First-principles data

WC run on CoNiSn (F-43m) (remark: not the ground state) finished: density of states within about 0.2 eV of the Fermi level = 1.875 states/eV per atom, mean Fermi velocity = 1.717 10⁵ m/s, spin polarisation near the Fermi level = -71.07 %, largest spin moment on one atom = 1.322 μB
WC run on RuNi2Pt2Pd (P4/mmm), -2% biaxial strain in the (001) plane finished: density of states within about 0.2 eV of the Fermi level = 1.498 states/eV per atom, spin polarisation near the Fermi level = -33.64 %, largest spin moment on one atom = 0.532 μB
DFT-HSE06 run on Ti4CrN4 (I4/m), (001)-plane biaxial strain: +3.6% finished: density of states within about 0.2 eV of the Fermi level = 0.309 states/eV per atom, spin polarisation near the Fermi level = 11.77 %, largest spin moment on one atom = 2.908 μB, energy relative to the unstrained cell = 32.49 meV/atom, mean in-plane stress, positive in tension = 13.08 GPa
rev-vdW-DF2 run on VTe2 (P63mc), external pressure of 1 GPa finished: density of states within about 0.2 eV of the Fermi level = 0.691 states/eV per atom, spin polarisation near the Fermi level = -0.93 %, orbital moment of the most magnetic element = -0.012 μB
optB88-vdW run on NbRu3 (I4/mmm), -3.6% strain along the [001] axis, no transverse cell relaxation finished: density of states within about 0.2 eV of the Fermi level = 1.083 states/eV per atom, mean Fermi velocity = 4.403 10⁵ m/s, energy relative to the unstrained cell = 26.06 meV/atom, uniaxial stress, positive in tension = -15.31 GPa
TM run on MoNi7 (Fm-3m) finished: density of states within about 0.2 eV of the Fermi level = 1.165 states/eV per atom, spin polarisation near the Fermi level = -31.27 %, largest spin moment on one atom = 0.820 μB
HISS run on PuRhGa (P-62m) (remark: not the ground state) finished: density of states within about 0.2 eV of the Fermi level = 0.564 states/eV per atom, spin polarisation near the Fermi level = 7.68 %, largest spin moment on one atom = 4.803 μB
DFT-PBEsol run on Pt2Si3 (P-3m1) finished: density of states within about 0.2 eV of the Fermi level = 0.422 states/eV per atom
r2SCAN+rVV10 run on V3Ag (Pm-3m), external pressure of 2.5 GPa finished: density of states within about 0.2 eV of the Fermi level = 1.603 states/eV per atom, mean Fermi velocity = 2.455 10⁵ m/s
DFT (LDA) run on BaSr2MgBi2O (I4mm) finished: density of states within about 0.2 eV of the Fermi level = 0.067 states/eV per atom
HISS run on Cr7Ge (Pm-3), (111)-plane biaxial strain: +2% finished: density of states within about 0.2 eV of the Fermi level = 0.469 states/eV per atom, energy relative to the unstrained cell = 5.411 meV/atom, mean in-plane stress, positive in tension = 3.767 GPa
DFT-PBEsol run on Co3Ni3In2 (R3m) finished: density of states within about 0.2 eV of the Fermi level = 1.490 states/eV per atom, spin polarisation near the Fermi level = -67.77 %, largest spin moment on one atom = 1.716 μB
DFT (LDA) run on Ag2HgPbS2Te2 (C2) finished: density of states within about 0.2 eV of the Fermi level = 0.239 states/eV per atom
HLE17 run on CaNiSn (P4/nmm), ε_[001] = -2%, uniaxial finished: density of states within about 0.2 eV of the Fermi level = 0.736 states/eV per atom
HISS run on YCd3 (Cmcm), external pressure of 2 GPa finished: density of states within about 0.2 eV of the Fermi level = 0.382 states/eV per atom
DFT-PBEsol run on YGaSiGe (P4/mmm) finished: density of states within about 0.2 eV of the Fermi level = 0.396 states/eV per atom
PBEsol+SOC run on TaIrCo4 (F-43m) finished: density of states within about 0.2 eV of the Fermi level = 1.609 states/eV per atom, largest spin moment on one atom = 1.254 μB, largest orbital moment on one atom, in size = 0.084 μB
DFT-PBEsol run on α-Fe, (110)-plane biaxial strain: +3% finished: density of states within about 0.2 eV of the Fermi level = 0.936 states/eV per atom, mean Fermi velocity = 4.037 10⁵ m/s, spin polarisation near the Fermi level = 42.58 %, largest spin moment on one atom = 2.167 μB, magnetocrystalline anisotropy (positive for an easy axis) = -0.028 meV/atom, magnetocrystalline anisotropy per volume (positive for an easy axis) = -0.398 MJ/m³; vs measured: unstrained Fe (bcc, Im-3m): ordered moment 2.2 μB (for Fe, 0 K, neutron diffraction), magnetic anisotropy constant 0.048 MJ/m³ (300 K)
MN15-L run on Cu2Al3 (P-3m1), -1.6% biaxial strain in the (10-10) plane finished: density of states within about 0.2 eV of the Fermi level = 0.215 states/eV per atom
r2SCAN+D3(BJ) run on AgTi4 (R-3m) finished: density of states within about 0.2 eV of the Fermi level = 1.210 states/eV per atom
rSCAN run on Cs2KTiF6 (Fm-3m), (111)-plane biaxial strain: -2.25% (remark: doubtful: the cells may be in different spin or electronic states, so their differences needn't come from the stated change) finished: density of states within about 0.2 eV of the Fermi level = 0.558 states/eV per atom
DFT-PBEsol run on Sr2Zn3GaSn4 (P-4m2) (remark: doubtful) finished: density of states within about 0.2 eV of the Fermi level = 0.261 states/eV per atom
DFT-HSE06 run on Ni6AgAu (P4/mmm), magnetic ordering: ferromagnetic (remark: doubtful: the cell isn't fully relaxed) finished: density of states within about 0.2 eV of the Fermi level = 0.359 states/eV per atom, spin polarisation near the Fermi level = -45.40 %, largest spin moment on one atom = 1.242 μB
DFT-r2SCAN run on PtCu (C2), -1.2% biaxial strain in the (100) plane (remark: doubtful: the k-mesh, or the interpolation on it, may be too coarse) finished: density of states within about 0.2 eV of the Fermi level = 0.606 states/eV per atom